Simulation summary

gas-phase reaction Mo(CO)5(NCMe) → Mo(CO)5 + MeCN, NCMe: acetonitrile / ωB97M-V//PBE0-D3(BJ) (remark: this method missed its lab check) / ΔGr at 500 K and 1 bar: 43 kJ mol⁻¹ / ΔGr at 700 K and 1 bar: 11 kJ mol⁻¹
the gas-phase reaction Mn(CF3)(CO)5 → Mn(CF3)(CO)4 + CO / ωB97M-V//PBE0-D3(BJ) (remark: this method missed its lab check) / ΔGr at 500 K and 1 bar: 56 kJ mol⁻¹ / ΔGr at 700 K and 1 bar: 23 kJ mol⁻¹
gas-phase reaction Mn(iPr-amd)2 + HF → MnF(iPr-amd) + HiPr-amd, iPr-amd: N,N'-diisopropylacetamidinato / ωB97M-V//PBE0-D3(BJ) (remark: not checked against measurements) / ΔGr at 500 K and 1 bar: -29 kJ mol⁻¹
gas-phase reaction TiCpI3 → TiCpI2 + I / ωB97M-V//PBE0-D3(BJ) (remark: unsure, as CCSD(T) disagrees) / ΔGr at 500 K and 1 bar: 101 kJ mol⁻¹ / ΔGr at 700 K and 1 bar: 72 kJ mol⁻¹